Calculated properties

formula; system; theory; remark; result
oxygen vacancy near the a-HfO2/a-InGaZn4O7 interface; 3-coordinated site (all Hf) in amorphous HfO2, 5.4 Å away from interface 1; HISS; "one site in one model; one charge is only metastable; the defect moves or rebonds away from this site; not converged with the cell's size; a lower structure may be missing; the same calculation in HSE06 missed its lab check"; "thermodynamic transition level ε(+2/+1) relative to the valence band maximum of amorphous InGaZn4O7 6.32 eV; thermodynamic transition level ε(+2/0) relative to the valence band maximum of amorphous InGaZn4O7 5.20 eV"
near-interface Sn_Zn plus H in an a-Al2O3/a-InGaZn4O7 stack; 0.3 Å into the a-InGaZn4O7 from interface 1; r2SCAN meta-GGA; "one site in one model; a metastable level in HSE06; the glass itself may hold the carrier; the same calculation in HSE06 missed its lab check"; thermodynamic transition level ε(+2/+1) relative to the valence band maximum of amorphous InGaZn4O7 0.64 eV